First-principles data

formula, space group, method, result
YSc2PtGa3Ge2, Amm2, r2SCAN, 11 component of the elastic stiffness tensor in Voigt notation 190 GPa; 12 component of the elastic stiffness tensor in Voigt notation 67.7 GPa; 13 component of the elastic stiffness tensor in Voigt notation 70.7 GPa; 22 component of the elastic stiffness tensor in Voigt notation 119 GPa; 23 component of the elastic stiffness tensor in Voigt notation 82.9 GPa; 33 component of the elastic stiffness tensor in Voigt notation 149 GPa
CrBe12, I4/mmm, r2SCAN, 11 component of the elastic stiffness tensor in Voigt notation 350 GPa; 12 component of the elastic stiffness tensor in Voigt notation -13.8 GPa; 13 component of the elastic stiffness tensor in Voigt notation 20.1 GPa; 33 component of the elastic stiffness tensor in Voigt notation 326 GPa; 44 component of the elastic stiffness tensor in Voigt notation 144 GPa; 66 component of the elastic stiffness tensor in Voigt notation 128 GPa
Chevrel-phase SmMo6S8, -, r2SCAN, 11 component of the elastic stiffness tensor in Voigt notation 133 GPa; 12 component of the elastic stiffness tensor in Voigt notation 53.0 GPa; 13 component of the elastic stiffness tensor in Voigt notation 66.7 GPa; 33 component of the elastic stiffness tensor in Voigt notation 249 GPa; 44 component of the elastic stiffness tensor in Voigt notation 55.8 GPa; 14 component of the elastic stiffness tensor in Voigt notation 14.4 GPa
Y2Mg3Ag4, P-3m1, r2SCAN, 11 component of the elastic stiffness tensor in Voigt notation 102 GPa; 12 component of the elastic stiffness tensor in Voigt notation 50.6 GPa; 13 component of the elastic stiffness tensor in Voigt notation 48.9 GPa; 33 component of the elastic stiffness tensor in Voigt notation 82.0 GPa; 44 component of the elastic stiffness tensor in Voigt notation 13.6 GPa; 14 component of the elastic stiffness tensor in Voigt notation 13.5 GPa
La2Ni2Ga, C2/c, r2SCAN, 44 component of the elastic stiffness tensor in Voigt notation 27.8 GPa; 55 component of the elastic stiffness tensor in Voigt notation 32.1 GPa; 66 component of the elastic stiffness tensor in Voigt notation 29.3 GPa; 15 component of the elastic stiffness tensor in Voigt notation -3.5 GPa; 25 component of the elastic stiffness tensor in Voigt notation 7.5 GPa; 35 component of the elastic stiffness tensor in Voigt notation -1.4 GPa
Rb2CuBr2Cl2, Cmce, r2SCAN+rVV10, 44 component of the elastic stiffness tensor in Voigt notation 12.6 GPa; 55 component of the elastic stiffness tensor in Voigt notation 3.1 GPa; 66 component of the elastic stiffness tensor in Voigt notation 3.1 GPa
Ba3ZnNb2O9, P-3m1, r2SCAN, 11 component of the elastic stiffness tensor in Voigt notation 260 GPa; 12 component of the elastic stiffness tensor in Voigt notation 98.4 GPa; 13 component of the elastic stiffness tensor in Voigt notation 84.3 GPa; 33 component of the elastic stiffness tensor in Voigt notation 278 GPa; 44 component of the elastic stiffness tensor in Voigt notation 60.2 GPa; 14 component of the elastic stiffness tensor in Voigt notation 20.0 GPa
CaZnGa3, I4mm, r2SCAN, 11 component of the elastic stiffness tensor in Voigt notation 109 GPa; 12 component of the elastic stiffness tensor in Voigt notation 38.0 GPa; 13 component of the elastic stiffness tensor in Voigt notation 33.7 GPa; 33 component of the elastic stiffness tensor in Voigt notation 151 GPa; 44 component of the elastic stiffness tensor in Voigt notation 41.4 GPa; 66 component of the elastic stiffness tensor in Voigt notation 38.3 GPa
CuHg2GaS4, I-4, r2SCAN, 11 component of the elastic stiffness tensor in Voigt notation 91.3 GPa; 12 component of the elastic stiffness tensor in Voigt notation 61.8 GPa; 13 component of the elastic stiffness tensor in Voigt notation 60.1 GPa; 33 component of the elastic stiffness tensor in Voigt notation 84.5 GPa; 44 component of the elastic stiffness tensor in Voigt notation 34.0 GPa; 66 component of the elastic stiffness tensor in Voigt notation 34.8 GPa
CsZn4(BO3)(PO4)2, P2_1/m, r2SCAN, 44 component of the elastic stiffness tensor in Voigt notation 5.0 GPa; 55 component of the elastic stiffness tensor in Voigt notation 11.2 GPa; 66 component of the elastic stiffness tensor in Voigt notation 33.8 GPa; 15 component of the elastic stiffness tensor in Voigt notation 8.1 GPa; 25 component of the elastic stiffness tensor in Voigt notation 10.5 GPa; 35 component of the elastic stiffness tensor in Voigt notation 11.1 GPa
Sc4PdAg3, P4/mmm, r2SCAN, 11 component of the elastic stiffness tensor in Voigt notation 130 GPa; 12 component of the elastic stiffness tensor in Voigt notation 77.8 GPa; 13 component of the elastic stiffness tensor in Voigt notation 80.1 GPa; 33 component of the elastic stiffness tensor in Voigt notation 124 GPa; 44 component of the elastic stiffness tensor in Voigt notation 43.6 GPa; 66 component of the elastic stiffness tensor in Voigt notation 41.5 GPa
MgIn2P2, P63/mmc, r2SCAN, 11 component of the elastic stiffness tensor in Voigt notation 117 GPa; 12 component of the elastic stiffness tensor in Voigt notation 38.4 GPa; 13 component of the elastic stiffness tensor in Voigt notation 31.6 GPa; 33 component of the elastic stiffness tensor in Voigt notation 133 GPa; 44 component of the elastic stiffness tensor in Voigt notation 26.7 GPa
BaMgZn2F8, P-1, r2SCAN, 11 component of the elastic stiffness tensor in Voigt notation 82.6 GPa; 12 component of the elastic stiffness tensor in Voigt notation 46.0 GPa; 13 component of the elastic stiffness tensor in Voigt notation 46.0 GPa; 22 component of the elastic stiffness tensor in Voigt notation 90.7 GPa; 23 component of the elastic stiffness tensor in Voigt notation 43.6 GPa; 33 component of the elastic stiffness tensor in Voigt notation 95.2 GPa
CuTa2F12, P-1, r2SCAN+rVV10, 11 component of the elastic stiffness tensor in Voigt notation 37.1 GPa; 12 component of the elastic stiffness tensor in Voigt notation 13.4 GPa; 13 component of the elastic stiffness tensor in Voigt notation 13.9 GPa; 22 component of the elastic stiffness tensor in Voigt notation 71.8 GPa; 23 component of the elastic stiffness tensor in Voigt notation 16.2 GPa; 33 component of the elastic stiffness tensor in Voigt notation 39.6 GPa
C10H8N2O6V2Zn, P-1, r2SCAN+rVV10, 45 component of the elastic stiffness tensor in Voigt notation 4.9 GPa; 46 component of the elastic stiffness tensor in Voigt notation 1.1 GPa; 56 component of the elastic stiffness tensor in Voigt notation -1.7 GPa
Sc2Ir3Ge, R-3m, r2SCAN, 11 component of the elastic stiffness tensor in Voigt notation 355 GPa; 12 component of the elastic stiffness tensor in Voigt notation 119 GPa; 13 component of the elastic stiffness tensor in Voigt notation 133 GPa; 33 component of the elastic stiffness tensor in Voigt notation 361 GPa; 44 component of the elastic stiffness tensor in Voigt notation 55.5 GPa; 14 component of the elastic stiffness tensor in Voigt notation 13.2 GPa